Calculated properties

| Formula | Case | Functional | Remark | Ti(attacked)–O(leaving) distance [angstrom] | Distance between the attacked Ti and the Br of the molecule [angstrom] | Internuclear distance r from the transferred H to the Br of the attacking molecule [angstrom] | Internuclear distance r from the migrating H to the leaving-group O [angstrom] |
|---|---|---|---|---|---|---|---|
| TiO2 with an amorphous structure | reaction Ti-O + HBr → Ti-Br + H-O of one molecule with one Ti-O bond, at one 2.08 Å bond picked for a low transition state and for a low product, with the attacked Ti bonded to 5 O, and the leaving O to 2 Ti at an angle of 143° to the bond, in the product | r2SCAN+rVV10 | a learned potential made the glass; other bonds change too; the molecule falls apart with no barrier; the attacked bond doesn't fully break | 2.29 | 2.76 | 3.24 | 0.99 |